First-principles data

Formula	Space group	Theory	Result
La$_{6}$Bi$_{2}$AsSe$_{3}$	C2/m, No. 12	r2SCAN+rVV10	nearest neighbours (La–As) 3.06 Å; nearest neighbours (La–Se) 3.06 Å; nearest neighbours (La–Bi) 3.22 Å
Cu2FeBr6	C2/c	r2SCAN+U+rVV10	nearest neighbours (Cu–Br) 2.36 Å; nearest neighbours (Fe–Br) 2.36 Å